## a single Rh adatom at a B step (with a triangular microfacet), with Cu in every second site of its edge, of Rh(111)
transition-state theory on RPBE with PBEsol's prefactor results
remark: the same calculation in r2SCAN+rVV10 missed its lab check on barriers; the adatom is metastable, as it's lower once it enters or rearranges the surface; the added element's arrangement is assumed; the prefactor is assumed, and may be tenfold off
rate per path of descending the step by exchange (25 °C): 5.1e+09 s⁻¹
rate per path of descending the step by exchange (100 °C): 1.7e+10 s⁻¹
rate per path of descending the step by exchange (250 °C): 7e+10 s⁻¹

## t-Hf0.5Zr0.5O2 (100) slab in vacuum (P42/nmc, 8 cation layers), 3.6 x 3.6 x 5.2 Å reference cell for hkl, interleaved Hf and Zr planes, uncovered surfaces
r2SCAN on r2SCAN+rVV10 geometries results
remark: not checked against measurements
energy of the crystal that it was cut from relative to the bulk monoclinic (P21/c) phase: 113.7 meV per cation

## wurtzite ZnO [P63mc], Li migration by the vacancy mechanism, path: the lowest for long-range travel within one plane, on Zn's site, paired with a vacancy of Zn, charge -3
PBEsol results
remark: the pair may not be bound; a rival form or path lies close; not checked against measurements
lowest principal value of the saddle's elastic dipole less the ground state's orientation average (positive if it expands the crystal): -8.3 eV
middle principal value of the saddle's elastic dipole less the ground state's orientation average (positive if it expands the crystal): -3.5 eV
highest principal value of the saddle's elastic dipole less the ground state's orientation average (positive if it expands the crystal): -0.3 eV

## amorphous In-Ga-Zn oxide (In:Ga:Zn = 2:1:1), O atom (bonded to 2 In, 1 Ga and 1 Zn; 3.92 Å from the defect) at interstitial H (charge -1; as a hydroxyl; nearest metals Ga at 2.4 Å, Zn at 2.5 Å, In at 2.6 Å, Zn at 2.7 Å and Ga at 3.1 Å)
LAK on r2SCAN geometries results
remark: such values missed their lab check; a learned potential made the glass; metals trap two of the electrons, and in HSE06 such forms are almost never as stable as charge +1; includes a lasting rearrangement of the glass
quadrupole coupling C_Q of ¹⁷O: 3.44 MHz

## amorphous SiO2 with 4.1 OH/nm², Hf(NO3)4 adsorbed on a full inhibitor layer of acetic acid (bound by AcOH + OH* → C2H3O2* + H2O; 3.4 per nm²), less one molecule per cell,, A = 1.45 nm², P = 10 Pa
transition-state theory on HSE06-D3(BJ)//r2SCAN+rVV10 results
remark: not checked against measurements; one patch of a glass that a learned potential made; the slab has a lower form; with estimated vibrations
log10 of the equilibrium fractional coverage by the intact molecule, ignoring reactions (250 °C): -4.1

## amorphous Al2O3 with 7.2 OH/nm², reaction O-H* + TiCl4 → O-TiCl3* + HCl, 1.11 nm² surface unit cell
r2SCAN+rVV10 results
remark: not checked against measurements; one patch of a glass that a learned potential made; other bonds change too; the slab has a lower form
reaction energy (from the separated reactants to the adsorbed products): -1.35 eV
reaction energy (from the separated reactants to the separated products): -0.86 eV
desorption energy of the gaseous product: 0.48 eV

## the gas-phase dissociation Se(SiMe3)Cl → SeCl + SiMe3
PBE0-D3(BJ)//ωB97X-D3(BJ) results
remark: not checked against measurements
bond dissociation energy at 0 K: 3.30 eV

## gaseous TaEtCl, name: chloro(ethyl)tantalum
binary-encounter-Bethe (BEB) theory on Hartree-Fock orbitals with an ωB97M-V threshold results
remark: not checked against measurements; Hartree-Fock's electronic state may differ from DFT's; a ground state's spin is unsure
total electron-impact ionization cross section at 50 eV: 13.5 Å²
total electron-impact ionization cross section at 70 eV: 13.9 Å²
total electron-impact ionization cross section at 100 eV: 13.3 Å²
total electron-impact ionization cross section at 200 eV: 10.3 Å²
total electron-impact ionization cross section at 500 eV: 5.93 Å²
total electron-impact ionization cross section at 1000 eV: 3.57 Å²

## BaIrIn4 [Pmma], r2SCAN structure, axes b < c < a
r2SCAN + spin-orbit coupling + Boltzmann transport with a constant mean free path results
remark: the same calculation in r2SCAN missed its lab check
apparent carrier density from the size of the mean Hall coefficient at 295 K: 0.544 ×10²² cm⁻³
Hall mobility at 295 K per nm of mean free path: 3.79 cm²/(V s)

## wurtzite Al0.67Sc0.33N alloyed with Gd at 12.5% of the cation sites, zero external stress, random alloy modelled by one Al26Sc16Gd6N48 SQS, no domain walls
HSE06 results
remark: the same calculation in r2SCAN+rVV10 missed its lab check
piezoelectric constant d33: 28.0 pm/V
piezoelectric constant d31: -10.7 pm/V
piezoelectric constant d15: -2.7 pm/V
piezoelectric constant d33,f of a clamped film (along c): 13.72 pm/V

## monoclinic HfO2 [P2_1/c, monoclinic], H_i–N_i complex, μ_tot(q = +1) = 1 μB, μ_tot(q = 0) = 0 μB, q = +1 in a metastable atomic configuration
HSE06 results
remark: one charge is never the lowest (negative U); such energies were too low in their lab check
vertical emission energy if radiative (electron capture at charge +1): 2.53 eV
vertical photoionization energy (electron release from charge 0): 5.70 eV

## the gas-phase dissociative electron attachment e⁻ + Mo(PF3) → Mo⁻ + PF3
ωB97M-V//ωB97X-D3(BJ) results
remark: not checked against measurements; a ground state's spin is unsure
thermochemical threshold energy at 0 K: -0.57 eV

## bare (110) face of molybdenum, inhibitor layer of (dimethylamino)trimethylsilane (bound by SiMe3(NMe2) → SiC5H14N* + ½ H2), 1.54 nm² surface unit cell
optB88-vdW//r2SCAN+rVV10 results
remark: r2SCAN+rVV10 missed its lab check on layers' densities and losses
reaction energy per added molecule (from 0 to 0.7 per nm²): -1.42 eV
reaction energy per added molecule (from 0.7 to 1.3 per nm²): -1.24 eV
reaction energy per added molecule (from 1.3 to 2 per nm²): -1.20 eV
reaction energy per added molecule (from 2 to 2.6 per nm²): -0.35 eV

## non-crystalline In–Ga–Zn oxide with [In]:[Ga]:[Zn] = 2:3:1, Ga atom (bonded to 4 O; 2.61 Å from the defect) at interstitial H (charge +1; as a hydroxyl; nearest metals Ga at 2.4 Å, In at 2.4 Å, Zn at 2.5 Å, Ga at 2.6 Å and Ga at 2.9 Å)
r²SCAN results
remark: such values missed their lab check; a learned potential made the glass; the sign means little, as η is near 1
quadrupole coupling C_Q of ⁷¹Ga: 14.2 MHz
field-gradient asymmetry η: 0.92

## C2 on O/Ru(0001) at an O precoverage of 13.8 atoms/nm², 1.02 nm² surface supercell
rev-vdW-DF2 results
net Bader charge on the adsorbate: -0.49 e
work function change on adsorption: 0.10 eV
highest harmonic wavenumber of the adsorbate: 1448 cm-1

## cubic GaSb [F-43m, cubic], coherent twin boundary with (111) as the twin plane, rotation twin, with 2×10²⁰ mobile holes per cubic centimetre
r²SCAN results
remark: not checked against measurements
fault energy: 22.7 mJ/m²

## non-crystalline In–Ga–Zn oxide with [In]:[Ga]:[Zn] = 3:1:1, Ga atom (bonded to 5 O; 2.34 Å from the defect) at an O vacancy holding two H (charge +2; as one H on metal and a hydroxyl; the missing O was bonded to 1 In and 3 Zn; nearest metals In at 2.0 Å, Zn at 2.1 Å, Zn at 2.3 Å, Zn at 2.8 Å and Zn at 3.1 Å)
HSE06 on r2SCAN geometries results
remark: such values missed their lab check; a learned potential made the glass
quadrupole coupling C_Q of ⁷¹Ga: 13.7 MHz

## H2* → 2 H* on F-precovered Ir(111) (7.8 F/nm²), 1.03 nm² surface supercell
RPBE//rev-vdW-DF2 results
remark: it binds differently on the clean surface; the clean surface's value is doubtful
energy of the transition state less that on the clean surface, both relative to the gas: -0.56 eV

## bcc Mo(110)/TiN(111)/bcc Mo(110) junction with 7 atomic layers of N-terminated rock-salt TiN, lowest layer listed first, matched at 10:9:10 surface cells, strain within 0.9%, close-packed rows parallel
r²SCAN results
remark: an idealized interface
interlayer spacing (between the lower Mo and the TiN): 1.24 Å
shortest Mo-N distance (between the lower Mo and the TiN): 2.07 Å
shortest Mo-Ti distance (between the lower Mo and the TiN): 2.90 Å

## elementary step SiFI2* + * → SiI2* + F* on CoSi2(111) with Si termination
harmonic transition-state theory on r2SCAN+rVV10//rev-vdW-DF2 results
remark: the same calculation in rev-vdW-DF2 missed its lab check on barriers
log10 of the forward rate constant in s⁻¹ (200 °C): 7.1
log10 of the forward rate constant in s⁻¹ (300 °C): 8.1
log10 of the forward rate constant in s⁻¹ (400 °C): 8.8
log10 of the backward rate constant in s⁻¹ (300 °C, per site at unit coverages): 9.0

## CNC(CH3)NC on Co(0001)
rev-vdW-DF2 results
net Bader charge on the adsorbate: -0.90 e
work function change on adsorption (one adsorbate per 0.85 nm²): -0.48 eV
highest harmonic wavenumber of the adsorbate: 3065 cm-1

## reaction SiIN(CH3)2* → SiN(CH3)2* + I* on Si-terminated ZrSi2(021) (axes c < a < b)
r2SCAN+rVV10//rev-vdW-DF2 results
remark: not checked against measurements
reaction energy (each species adsorbed separately): -0.98 eV

## bare (010) surface of NiSi (space group Pnma, b < a and b < c), N atom (bonded to 2 Si and 2 Ni of the surface) of reacted NF3 (split into N (on Ni and Si) and 3 × F (on Si)), adsorbed at a surface density of 0.89 × 10¹⁴ per cm²
RPBE ΔSCF on r2SCAN+rVV10 geometries results
remark: not checked against measurements; the thin slab distorts; the surface is metastable, as it has a lower form; other products may be lower
core-level N 1s binding-energy shift (relative to N bonded to 3 F in gaseous NF3, after adding the adsorbate-free surface's work function): -12.48 eV

## orthorhombic CaPdIn4 [Cmcm, orthorhombic], relaxed using the r2SCAN functional, a the shortest axis and b the longest
PBEsol + Boltzmann transport with a constant mean free path results
remark: not checked against measurements
transverse orbital magnetoresistance Δρ/ρ (averaged over three axes, with field times mean free path at 100 T nm): 3.5 %
transverse orbital magnetoresistance Δρ/ρ (averaged over three axes, with field times mean free path at 1000 T nm): 70 %
longitudinal orbital magnetoresistance Δρ/ρ (averaged over three axes, with field times mean free path at 100 T nm): 1.4 %
longitudinal orbital magnetoresistance Δρ/ρ (averaged over three axes, with field times mean free path at 1000 T nm): 20 %

## gas-phase dissociative ionization e⁻ + GaMeCl2 → GaMeCl + Cl⁺ + 2 e⁻
CCSD(T)//ωB97X-D3(BJ) results
remark: not checked against measurements
thermochemical threshold energy at 0 K: 17.31 eV

## bilayer of GaSe-type In2SSe (Se-In-In-S from the bottom) on InSe in AbbA CaaC stacking, stacking notation starts at the bottom, capitals mark anions, common in-plane lattice imposed on the layers
LDA results
remark: not checked against measurements
energy relative to AbbA BccB stacking: -0.51 meV per unit cell
interlayer spacing between the facing atomic planes: 2.889 Å
electrostatic potential step (vacuum above minus below): -183.9 mV
interlayer shear mode of rigid layers: 14.3 cm-1
interlayer breathing mode of rigid layers: 25.4 cm-1

## reaction cyclo[CH2CH2CH2CHCHCH]* → chd* + H* on Al-terminated Al3Ti(110), chd: 1,3-cyclohexadiene
optB88-vdW//rev-vdW-DF2 results
remark: not checked against measurements
reaction energy (each species adsorbed separately): 0.66 eV

## orthorhombic RhSi [Pnma, orthorhombic], H_i defect, alternative low-energy configuration, H coordinated to 2 Rh and 2 Si, 1.55 Å from the closest Rh site of the defect-free lattice
r2SCAN+rVV10 on rescaled r2SCAN geometries results
remark: not checked against measurements
relative energy (above r2SCAN's most stable site, which has H next to 3 Rh and 3 Si; without zero-point energy): 0.10 eV

## monoclinic (P21/c) ZrO2 with La on 12.5% of the cation sites and compensating vacancies on 3.12% of the O sites, clamped to the polar phase's (001) plane at +2% biaxial strain, in its own lowest orientation, one quasi-random Zr28La4O62 cell
LDA results
remark: not checked against measurements
mean static permittivity (at fixed strain): 20.3
static permittivity normal to the film (at fixed strain, with its long axis in the film's plane and its twofold axis in the film's plane): 22.6
mean optical permittivity: 5.18
lowest principal static permittivity (at fixed strain): 17.7
middle principal static permittivity (at fixed strain): 20.7
highest principal static permittivity (at fixed strain): 22.6

## fcc Cu(111) / one sheet of graphene / hcp Ru(0001) junction, bottom to top, 16:16:13 surface-cell match, max strain 1.8%, close-packed rows of each layer rotated 0° then 14° from the layer below, zigzag rows for the sheet
r2SCAN+rVV10 results
remark: an idealized interface
net Bader charge per area of the lower Cu: 0.3 e/nm²
net Bader charge per area of the graphene: -2.3 e/nm²
net Bader charge per area of the upper Ru: 2.0 e/nm²

## gas-phase reaction IrCp(CO)2 → Ir(CO)2 + Cp
a collision-limit estimate on r2SCAN-D4//PBE0-D3(BJ) results
remark: not checked against measurements; spin-orbit coupling is treated only roughly
log10 of an upper bound on the high-pressure rate constant in s⁻¹ (200 °C): -23.3
log10 of an upper bound on the high-pressure rate constant in s⁻¹ (300 °C): -15.9
log10 of an upper bound on the high-pressure rate constant in s⁻¹ (400 °C): -10.7

## the gas-phase dissociation HfOBr⁺ → HfO + Br⁺
ωB97M-V//ωB97X-D3(BJ) results
remark: not checked against measurements
dissociation energy at 0 K: 7.57 eV